C54 TiSi2(001) with 8.3 H atoms per nm², deposited at random and annealed, mean of 2 samples, 157 Å² surface cell, with a the shortest axis and c the longest by r2SCAN (remark: not checked against measurements; the bare face reconstructs in this cell) -> k∥-conserving fraction of electron reflection 0.30, probability of electron reflection into another band 0.54
ruthenium (0001) surface (hcp) with one aluminum adatom in each surface cell, surface cell area 101 Å² by r2SCAN (remark: not checked against measurements) -> k∥-conserving fraction of electron reflection 0.73, probability of electron reflection into another band 0.26
face-centered cubic Cu(111) coated with a thin melt-quenched Si3N4 film, 47×10¹⁴ atoms/cm² in the layer, 2-sample average, 89 Å² lateral cell by r2SCAN (remark: not checked against measurements; a learned potential made the layer) -> k∥-conserving fraction of electron reflection 0.20, probability of electron reflection into another band 0.00
I4/mmm Pt2Si(112) under a thin melt-quenched Al2O3 layer, 51×10¹⁴ atoms/cm² in the layer, 2-sample average, 137 Å² lateral cell by r2SCAN (remark: not checked against measurements; a learned potential made the layer) -> k∥-conserving fraction of electron reflection 0.45, probability of electron reflection into another band 0.36
face-centred cubic aluminum (111) surface beneath a thin melt-quenched ruthenium layer, 29×10¹⁴ atoms/cm² in the layer, 2-sample average, 111 Å² lateral cell by r2SCAN (remark: not checked against measurements; a learned potential made the layer; so thin a layer can crystallize, which makes the result depend on the cell) -> k∥-conserving fraction of electron reflection 0.29, probability of electron reflection into another band 0.11
fcc Cu(100) surface with one Ta adatom per surface cell, surface cell area 102 Å² by r2SCAN (remark: not checked against measurements) -> k∥-conserving fraction of electron reflection 0.31, probability of electron reflection into another band 0.00
face-centred cubic rhodium (100) surface beneath a thin melt-quenched titanium layer, 26×10¹⁴ atoms/cm² in the layer, 2-sample average, 116 Å² lateral cell by r2SCAN (remark: not checked against measurements; a learned potential made the layer; so thin a layer can crystallize, which makes the result depend on the cell; the samples are probably one ordered structure) -> k∥-conserving fraction of electron reflection 0.53, probability of electron reflection into another band 0.40
bcc Mo(100) with one adsorbed Ru atom per cell, 159 Å² surface cell by r2SCAN (remark: not checked against measurements; the bare face reconstructs in this cell) -> k∥-conserving fraction of electron reflection 0.64, probability of electron reflection into another band 0.43